First-principles data

aqueous-phase Si–C scission by NH2O⁻ in the Si(OH)2F-CH2SiH3 cluster model of SiC or SiCO, plus 3 explicit H2O, etchant conc. 1 M, proceeding associatively
functional: LC-ωPBE-D3(BJ)/SMD//B3LYP-D4
remark: this method missed its lab check
Gibbs energy of the product complex relative to the separated reactants (25 °C): -95.9 kJ/mol

Si-Ge bond breaking by H2O, with assistance from NH3, in the water-solvated SiH3-GeH3 cluster model of SiGe, extra explicit H2O: 3, etchant: 1 mol/L, pathway: direct, no adduct
functional: LC-ωPBE-D3(BJ)/SMD//B3LYP-D4
remark: this method missed its lab check
Gibbs energy of the reactant complex relative to the separated reactants (25 °C): 28.2 kJ/mol
Gibbs energy of the first transition state relative to the separated reactants (Si-O forms, Si-Ge breaks and H transfer, 25 °C): 74.4 kJ/mol
Gibbs energy of the intermediate relative to the separated reactants (with the bond broken and a new group on the center, 25 °C): 61.4 kJ/mol
Gibbs energy of the second transition state relative to the separated reactants (H transfer, 25 °C): 59.3 kJ/mol
Gibbs energy of the product complex relative to the separated reactants (25 °C): -33.8 kJ/mol

IrI(CO)3···AlClI2 product complex formed by gas-phase ligand exchange between IrCl(CO)3 and AlI3, singlet spin state
functional: ωB97M-V//ωB97X-D3(BJ)
remark: not checked against measurements
enthalpy at 298 K relative to the separated reactants: -127.6 kJ/mol

silicon (space group Fd-3m, cubic), Ta_Si at the extrinsic Frank partial, Burgers vector 1/3⟨111⟩, line along ⟨110⟩, fault plane (111), core structure: 5/7 ring, with every atom fourfold, one defect per 15.4 Å of line
functional: r²SCAN
distance from Ta to its nearest atom (at the core, charge 0): 2.43 Å
Löwdin charge of Ta (at the core, charge 0): 0.50 e
Hirshfeld moment of Ta (at the core, charge 0): 0.58 μB
distance of its best site from the core's centre (charge 0): 2.6 Å
excess Voronoi volume of its best site in the clean core (charge 0): 4.7 %

a free-standing (101) film of 4 cation layers cut from polar orthorhombic (Pca21) Hf0.5Zr0.5O2, polar axis c, Hf and Zr in alternate planes, with 3 H2O taken up on each face and 1 × (H⁺ taken off on the positive face and H⁺ added on the negative face) per 37 Å² cell
functional: r2SCAN+rVV10
remark: not checked against measurements; the bare film is only metastable
energy change from the bare film (per cell, taking up H2O, negative if favorable): -10.013 eV

HCHO on F-precovered Rh(111) (11.9 F/nm²), surface cell area 1.01 nm²
functional: rev-vdW-DF2
net Bader charge on the adsorbate: 0.24 e
work function change on adsorption: -1.09 eV
highest harmonic wavenumber of the adsorbate: 3027 cm-1

c-indium oxide, Co dopant on an In site, charge -1, spin 3/2, on the In site with 6 O at a mean 2.19 Å, about C2 symmetry, nucleus: In with 6 O at 2.15 to 2.24 Å, 3.32 Å from the atom with the most spin, mean of 2 alike
functional: HSE
remark: rough, as it's sensitive to the k-mesh; the isotropic part lacks core polarization
isotropic ¹¹⁵In hyperfine coupling a: -8.53 MHz
axial ¹¹⁵In hyperfine coupling b (A∥ = a + 2b): 0.35 MHz

monoclinic HfO2 (space group P21/c), Si on Hf's site next to Si on Hf's site, net spin 0 μB at charge -2 and 1 μB at charge -3, in a metastable form at charge -2
functional: HSE
remark: a lower electronic state was found; one charge is never the lowest (negative U); the pair isn't bound at some charges; such values missed their lab check
relaxation energy (charge -2, from the geometry of charge -3): 2.11 eV

wurtzite aluminum nitride (space group P6_3mc, hexagonal), W dopant on an Al site, charge +2, spin 1/2, about Cs symmetry, nucleus: N with 1 W at 1.94 Å and 3 Al at 1.94 to 1.95 Å, 1.94 Å from the atom with the most spin
functional: r2SCAN on HSE06 geometries
remark: in a test radical the isotropic part was over 25% off the all-electron value
isotropic ¹⁴N hyperfine coupling a: 1.60 MHz
axial ¹⁴N hyperfine coupling b (A∥ = a + 2b): 3.47 MHz

non-crystalline Ga-Zn oxide of metal composition Ga:Zn = 1:1, O atom (bonded to 2 Ga and 1 Zn; to 2 Ga and 2 Zn without the defect; 3.46 Å from the defect) at interstitial H (charge +1; as a hydroxyl; nearest metals Ga at 2.4 Å, Zn at 2.4 Å, Ga at 2.7 Å, Ga at 2.7 Å and Zn at 2.9 Å)
functional: HSE06 on r2SCAN geometries
remark: such values missed their lab check; a learned potential made the glass; includes a lasting rearrangement of the glass
quadrupole coupling C_Q of ¹⁷O: 5.21 MHz

solution-phase reaction Si(CH3)2(OSiH3)(CH2CH3) + HF → SiF(CH3)2(CH2CH3) + SiH3(OH) (solvent: water), in pure water, 1 M undissociated molecules, continuum solvation only
functional: DLPNO-CCSD(T)/CBS//B3LYP-D4 plus ωB97M-V/SMD solvation
remark: checked against only a few measurements; the continuum hydrates HF too weakly
Gibbs energy of reaction at 25 °C: -32.9 kJ/mol

α-cristobalite SiO2(101) with 4.9 single silanols per nm², band of the O-H stretch of weakly hydrogen-bonded OH bonded to Si (the higher in wavenumber of 2 such; 2 modes per cell) at the reacting site before the step O-H* + Hf(MeCp)2Me(OMe) → O-Hf(MeCp)2(OMe)* + CH4, 1.6 nm² cell
functional: GGA-PBEsol
remark: not checked against measurements; rough, from few k-points
infrared intensity (per cell, summed over both in-plane directions): 790 km/mol

amorphous In-Ga-Zn oxide (In:Ga:Zn = 1:3:2), Zn atom (bonded to 4 O at 1.98 to 2.01 Å), defect-free, quenched sample 8
functional: r2SCAN with semicore states
remark: such values missed their lab check; a learned potential made the glass
quadrupole coupling C_Q of ⁶⁷Zn: -14.4 MHz

the reaction AlH2Cl* → AlHCl* + H* on Al-terminated NiAl(100)
functional: r2SCAN+rVV10//rev-vdW-DF2
remark: this method puts whole depositions too far uphill
reaction energy (each species adsorbed separately): -0.12 eV

zinc-blende aluminum arsenide, Al-on-As antisite, μ_tot(q = +1) = 3 μB, μ_tot(q = 0) = 2 μB
functional: DD-r2SCAN + one-dimensional multiphonon theory with HSE06 coupling
remark: the carrier changes its orbital on the way; from an extrapolated curve; such values missed their lab check badly, and real capture can be far faster
direct multiphonon capture cross-section at 300 K (hole capture at charge 0): 1.4e-18 cm²

ordered In0.25Al0.75P (space group P-43m, cubic), N in an interstitial position, alloy with ordered site occupancies, growth conditions best suited to forming the defect, μ_N − μ_N(elemental) = -1.76 eV
functional: r2SCAN with HSE06 band edges
remark: a lower state may be missing; not checked against measurements
formation energy with Fermi level in mid gap: 3.51 eV

hydroxylated α-Al2O3(0001), with 15.3 bridging OH per nm², band of the symmetric Ru-C stretch of CH bonded to two C and Ru (one mode per cell) at the reacting site after the step O-H* + Ru(EtCp)2 → O-Ru(EtCp)* + EtCpH, 1.4 nm² cell
functional: rev-vdW-DF2
remark: the product may have lower forms
mean length of the stretching bonds: 2.114 Å

surface reaction SiH4* → SiH3* + H* over PtSi(011), Si-terminated, axes b < a < c, with a preadsorbed Pt density of 17.7 per nm², surface cell area 1.58 nm²
functional: harmonic transition-state theory on optB88-vdW//rev-vdW-DF2
remark: the same calculation in rev-vdW-DF2 missed its lab check on clean surfaces' barriers; the saddle has no imaginary mode on a rigid slab
log10 of the reaction probability per collision from the gas (300 °C): -0.6

wurtzite gallium nitride, Co dopant on a Ga site, q = +2, defect density 1×10²⁰ cm⁻³, without phonon-carrier scattering, orientational average
functional: r2SCAN + T-matrix and Boltzmann transport
remark: this method missed its lab check on dopants that give free carriers; the change in the bonds probably reaches beyond the atoms calculated
lattice thermal conductivity at 300 K (with only the defect's mass change): 228 W/(m K)

gaseous PtMe3(NH2), name: amidotrimethylplatinum
functional: binary-encounter-Bethe (BEB) theory on G0W0 levels//ωB97X-D3(BJ)
remark: not checked against measurements
peak total electron-impact ionization cross section: 20.8 Å²
electron energy at the peak of the ionization cross section: 72 eV

gaseous BMe2Ph, name: dimethyl(phenyl)borane
functional: ωB97M-V//ωB97X-D3(BJ)
remark: not checked against measurements
vertical ionization energy: 9.14 eV
adiabatic ionization energy: 8.72 eV

4H-silicon carbide, vanadium dopant on a Si site adjacent to F in an interstitial position, 4H polytype, charge +1, spin 1/2, on the quasi-cubic site of Si, about C1 symmetry, nucleus: V with 1 F at 1.85 Å, 4 C at 1.91 to 2.14 Å and 3 Si at 2.52 to 2.57 Å, part of the defect and with the most spin
functional: DD-PBE0 on HSE06 geometries
remark: not checked against measurements; the sign means little, as η is near 1
quadrupole coupling eQVzz/h of ⁵¹V: -4.59 MHz

amorphous InGaZnO4 with 6.9 OH per nm², band of the bend of OH bonded to two Zn (the lower in wavenumber of 2 such; one mode per cell) at the reacting site after the step O-H* + O-AlMe2* → (O)2AlMe* + CH4 (earlier: AlMe3 monomer binds at O-H and loses Me as CH4), 1.2 nm² cell
functional: GGA-PBEsol
remark: not checked against measurements; one small patch, and a learned potential made the glass; another conformer than in r2SCAN+rVV10; the product may have lower forms
infrared intensity (per cell, field normal to the surface): 2.4 km/mol

β-Si3N4(0001) with 6.0 OH and 6.0 NH per nm², band of the O-H stretch of hydrogen-bonded OH bonded to Si (3 modes per cell) at the reacting site before the step O-H* + HfCl4 → O-HfCl3* + HCl, 1.5 nm² cell
functional: HSE06-D3(BJ)
remark: such values missed their lab check in r2SCAN+rVV10
harmonic wavenumber (intensity-weighted mean): 3671 cm-1